Computed values

[DFT (LDA)] tetragonal intermetallic AgCuSn in No. 139: bulk modulus = 101 GPa
[DFT-HSE06] LaNi4Zn in Cmmm: bulk modulus = 126 GPa
[DFT-PBEsol] trigonal Be3Zn5S5Se3 in No. 156: bulk modulus = 77 GPa
[DFT-PBEsol] hexagonal intermetallic CaAuAl in No. 189: bulk modulus = 73 GPa
[DFT-PBEsol] tetragonal intermetallic HfTiAu in No. 129: bulk modulus = 147 GPa
[PET-OMat-S (machine-learned potential)] monoclinic Cs2Pb2Br3Cl3 in No. 8: bulk modulus = 15 GPa
[SevenNet-0 (machine-learned potential)] tetragonal erbium iridium silicide (ErIrSi3) in No. 107: bulk modulus = 129 GPa
[HISS] hexagonal strontium lithium silicide (SrLiSi) in No. 194: bulk modulus = 35 GPa
[DFT-HSE06] hexagonal intermetallic Sr2Ag6Al3Ga in No. 187: bulk modulus = 65 GPa
[DFT-PBEsol] orthorhombic intermetallic WPt in No. 38: bulk modulus = 321 GPa
[SevenNet-0+D3(BJ) (machine-learned potential)] trigonal Be3MgS3Se in No. 156: bulk modulus = 74 GPa
[DFT-PBEsol] HgCdSSe in P63mc: bulk modulus = 55 GPa